DFT results

According to r2SCAN, NiSi3P4 [I-42m, #121] has a net moment of 0.00 μB per atom.